Simulation summary

r2SCAN run on rhombohedral SrNiF6 (strontium nickel fluoride) (R-3m), -4.5% biaxial strain parallel to (11-20), zero out-of-plane strain finished: low-frequency dielectric constant = 7.2
r²SCAN+rVV10 run on trigonal SnZr3STe7 (P3m1), under biaxial strain of -2.4% in the (0001) plane (remark: without LO-TO splitting) finished: highest Γ-point phonon frequency = 283 cm⁻¹
r2SCAN run on monoclinic Y3Sc2InN6 (yttrium scandium indium nitride) (P2/m) finished: V/N = 13.3 Å³/atom
r2SCAN run on tetragonal intermetallic Ru2CuAl (P4mm) finished: crystallographic density Dx = 9.355 g/cm3, ⟨dNN⟩ = 2.532 angstrom, lattice parameter a = 2.858 angstrom, cell parameter along the c axis = 6.361 angstrom, average distance from the Ru site to its 13 nearest neighbors = 2.718 angstrom